With ωB97M-V//ωB97X-D3(BJ), we obtain for the gas-phase dissociative electron attachment e⁻ + W(CO)5(py) → W(CO)4(py)⁻ + CO (py: pyridine) (remark: not checked against measurements) a reaction threshold energy from thermochemistry at 0 K of 0.20 eV.

Calculations on the gas-phase dissociative ionization e⁻ + AsMe2(OSiMe3) → AsMe2⁺ + OSiMe3 + 2 e⁻ with r2SCAN-D4//ωB97X-D3(BJ) (remark: not checked against measurements) yield a reaction threshold energy from thermochemistry at 0 K of 11.49 eV.

With ωB97M-V//ωB97X-D3(BJ), we obtain for the gas-phase EI fragmentation Co(SiH3)(CO)4 + e⁻ → [Co(SiH3)(CO)3]⁺ (rearrangement ion) + CO + 2e⁻ (remark: not checked against measurements; far from the other functionals; the double hybrid and the other functionals disagree) a reaction threshold energy from thermochemistry at 0 K of 8.52 eV.

With CCSD(T)//ωB97X-D3(BJ), we obtain for the gas-phase ion-pair formation e⁻ + ZrH(vinyl)3 → Zr(vinyl)3⁺ (rearranged) + H⁻ + e⁻ (remark: not checked against measurements) a reaction threshold energy from thermochemistry at 0 K of 8.16 eV.

With r2SCAN-D4//ωB97X-D3(BJ), we obtain for the gas-phase ion-pair formation e⁻ + SnF(hmds) → SnF⁻ + hmds⁺ (rearranged) + e⁻ (hmds: bis(trimethylsilyl)amido) (remark: not checked against measurements) a reaction threshold energy from thermochemistry at 0 K of 7.96 eV.

Calculations on the gas-phase ion-pair formation e⁻ + Hdmae → NMe2⁺ (rearranged) + CH2CH2OH⁻ + e⁻ (parent molecule: 2-dimethylaminoethanol) with B2GP-PLYP-D3(BJ)//ωB97X-D3(BJ) (remark: not checked against measurements) yield a reaction threshold energy from thermochemistry at 0 K of 8.48 eV.

Calculations on the gas-phase dissociative electron attachment e⁻ + Te(OH)(OtBu) → Te(OH) + OtBu⁻ with PBE0-D3(BJ)//ωB97X-D3(BJ) (remark: not checked against measurements) yield a reaction threshold energy from thermochemistry at 0 K of 0.68 eV.

Calculations on the gas-phase dissociative electron attachment e⁻ + AlCl3(PMe3) → AlCl2(PMe3) + Cl⁻ with CCSD(T)//ωB97X-D3(BJ) (remark: not checked against measurements) yield a reaction threshold energy from thermochemistry at 0 K of 1.78 eV.

Calculations on the gas-phase dissociative electron attachment e⁻ + NbPhCl4 → NbPhCl3⁻ + Cl with B2GP-PLYP-D3(BJ)//ωB97X-D3(BJ) (remark: not checked against measurements) yield a reaction threshold energy from thermochemistry at 0 K of 1.09 eV.

With PBE0-D3(BJ)//ωB97X-D3(BJ), we obtain for the gas-phase dissociative ionization e⁻ + TeMePh → TePh + CH3⁺ + 2 e⁻ (remark: not checked against measurements) a reaction threshold energy from thermochemistry at 0 K of 12.12 eV.

Calculations on the gas-phase dissociative ionization e⁻ + SiBr(NMe2) → SiBr + NMe2⁺ (rearranged) + 2 e⁻ with CCSD(T)//ωB97X-D3(BJ) (remark: not checked against measurements) yield a reaction threshold energy from thermochemistry at 0 K of 9.77 eV.

With ωB97M-V//ωB97X-D3(BJ), we obtain for the gas-phase dissociative ionization e⁻ + SbCl2(NHtBu) → SbCl2⁺ + NHtBu + 2 e⁻ (remark: not checked against measurements) a reaction threshold energy from thermochemistry at 0 K of 11.03 eV.

Calculations on the gas-phase dissociative electron attachment e⁻ + S(NEtMe)2 → S(NEtMe) + NEtMe⁻ with B2GP-PLYP-D3(BJ)//ωB97X-D3(BJ) (remark: not checked against measurements) yield a reaction threshold energy from thermochemistry at 0 K of 1.38 eV.

With PBE0-D3(BJ)//ωB97X-D3(BJ), we obtain for the gas-phase dissociative electron attachment e⁻ + Ti(OtBu)4 → Ti(OtBu)3 + OtBu⁻ (remark: not checked against measurements) a reaction threshold energy from thermochemistry at 0 K of 2.41 eV.

With r2SCAN-D4//ωB97X-D3(BJ), we obtain for the gas-phase ion-pair formation e⁻ + Zr(vinyl)(NMe2)3 → Zr(vinyl)(NMe2)2⁺ + NMe2⁻ + e⁻ (remark: not checked against measurements) a reaction threshold energy from thermochemistry at 0 K of 8.46 eV.

Calculations on the gas-phase dissociative ionization e⁻ + V(NtBu)F3 → V(NtBu)F2⁺ + F + 2 e⁻ with ωB97M-V//ωB97X-D3(BJ) (remark: not checked against measurements) yield a reaction threshold energy from thermochemistry at 0 K of 13.67 eV.

With B2GP-PLYP-D3(BJ)//ωB97X-D3(BJ), we obtain for the gas-phase ion-pair formation e⁻ + CoCp(vtms) → Co(vtms)⁺ (rearranged) + Cp⁻ + e⁻ (vtms: vinyltrimethylsilane) (remark: not checked against measurements; spin-contaminated) a reaction threshold energy from thermochemistry at 0 K of 7.27 eV.

Calculations on the gas-phase dissociative electron attachment e⁻ + V(O)Et3 → V(O)Et2 + C2H5⁻ with B2GP-PLYP-D3(BJ)//ωB97X-D3(BJ) (remark: not checked against measurements) yield a reaction threshold energy from thermochemistry at 0 K of 2.72 eV.

With PBE0-D3(BJ)//ωB97X-D3(BJ), we obtain for the gas-phase dissociative electron attachment e⁻ + NiCl2(tmeda) → NiCl2⁻ + tmeda (tmeda: tetramethylethylenediamine) (remark: not checked against measurements) a reaction threshold energy from thermochemistry at 0 K of -0.50 eV.

With ωB97M-V//ωB97X-D3(BJ), we obtain for the gas-phase ion-pair formation e⁻ + LaCp2(SiH3) → LaCp(SiH3)⁺ (rearranged) + Cp⁻ + e⁻ (remark: not checked against measurements) a reaction threshold energy from thermochemistry at 0 K of 7.53 eV.